TaTiW2Si4C8 [Cm, #8] / PBEsol / DOS within ~0.4 eV of EF: 0.339 states/eV per atom